rVV10 predicts that CuPd2In3 (space group P4/mmm) has a formation energy from the elements of -0.3 eV atom⁻¹.
PET-MAD-S 1.6 (machine-learned potential) predicts that ZnPd₈ (space group I4/mmm, tetragonal) has a volume per atom of 15 Å³ per atom.
PBEsol gives trigonal barium disilicide a lowest zone-centre optic mode frequency (negative when imaginary) of 144.1 cm-1.
HISS gives ordered SrRu₂SiAs₀.₅P₀.₅ (space group Amm2, orthorhombic) a volume per atom of 18 Å³ per atom.
PBEsol+DMFT gives ordered NiTe₀.₂₅S₀.₇₅ (space group Pm, monoclinic) (on the lattice of Be4TeS3) a largest screened d-shell local moment in the paramagnetic phase of 0.117 Bohr magnetons, a largest instantaneous d-electron local moment of 1.092 Bohr magnetons and a quasiparticle mass renormalisation of 1.323.
r2SCAN+D3(BJ) gives CdPb₂I₆ (space group P3̄1m, trigonal) (at 6 GPa) a lowest zone-centre optic mode frequency (negative when imaginary) of 12.00 cm-1.
PET-OMat-S (machine-learned potential) predicts that Al₄Pd₅Mg (space group P4/mmm, tetragonal) has a GH of 44.49 GPa, a Hill-averaged Young's modulus of 119.6 GPa, an elastic constant C11 of 160.1 GPa, an elastic constant C12 of 114.8 GPa, an elastic constant C13 of 112.8 GPa and an elastic constant C33 of 151.7 GPa.
PBEsol gives AuCuBa₂O₄ (space group P4/mmm, tetragonal) (-3% biaxial strain in the (100) plane) a calculated E_gap of 0.0 eV.
HSE06 gives Zn2Sb2O7 (space group C2/m) a volume per atom of 14 Å³ per atom.
r2SCAN+rVV10 predicts that ordered TaW₀.₅Mo₀.₅C₂ (space group Pmm2, orthorhombic) (remark: doubtful: it includes the strain energy of another functional's geometry) has a formation energy from the elements of -0.2 eV atom⁻¹.
HISS gives In3Al2N3As2 (space group R3m) (at 1.5 GPa) a calculated E_gap of 0.0 eV.
N12 gives RhLiSSe (space group R3m, rhombohedral) a volume per atom of 17 Å³ per atom.
vdW-DF3-opt1 predicts that SnCu₂MgTe₃Se (space group Cm, monoclinic) has a formation energy from the elements of -0.3 eV atom⁻¹.
r2SCAN predicts that MnCr₂Ta (space group F4̄3m, cubic) has a D_calc of 11.07 g cm⁻³, a ⟨dNN⟩ of 2.549 Å, a cell parameter a of 5.886 Å and an average of the 8 shortest interatomic distances from the Ta site of 2.549 Å.
LDA gives Pt₃Cu (space group P4/mmm, tetragonal) (remark: doubtful) a density of states within about 0.2 eV of the Fermi energy of 1.344 states/eV per atom and a mean carrier speed at the Fermi energy of 3.540 10⁵ m/s.
DSH gives Bi₂Mg₂Ca (space group P3̄m1, trigonal) a calculated minimum direct band gap of 1.032 eV.
MACE-MPA-0 (machine-learned potential) gives NbIrSn (space group F-43m) a GH of 60.48 GPa, a Hill-averaged Young's modulus of 161.3 GPa, an elastic constant C11 of 229.6 GPa, an elastic constant C12 of 127.8 GPa, an elastic constant C44 of 67.85 GPa and a ν (Hill average) of 0.334.
PBEsol predicts that NbTaHfC₃ (space group P4mm, tetragonal) has an electrical resistivity at 300 K of 24 μΩ-cm.
HISS+SOC predicts that BiCa₄SeSI (space group I4̄m2, tetragonal) has a calculated E_gap of 1.6 eV.
vdW-DF-cx predicts that VMgCaI₆ (space group P312, trigonal) (+2% biaxial strain in the (0001) plane, other dimensions held) has a net spin moment of 0.3 μB/atom.
r2SCAN gives GaCd₂KSe₄ (space group I4̄, tetragonal) a lowest zone-centre optic mode frequency (negative when imaginary) of 30.94 cm-1.
PBEsol predicts that Ti4Si3GeSe4 (space group I-42m) (remark: doubtful: differences from other cells or methods may come from unequal k-meshes, smearings or other settings; without LO-TO splitting) has an ω_max(Γ) of 425 cm-1.
HSE06 gives Ni3S (space group Cmcm) (on the lattice of Pd3S) a density of states within about 0.2 eV of the Fermi energy of 0.376 states/eV per atom.
HSEsol+SOC predicts that SrSF (space group C2/m, monoclinic) has a calculated minimum direct band gap of 4.043 eV, a direction-averaged hole mass mh (harmonic mean) of 1.590 m0, a GH of 29.10 GPa, a Hill-averaged Young's modulus of 73.63 GPa, a ν (Hill average) of 0.265 and an isotropic aggregate VP of 4.737 km s⁻¹.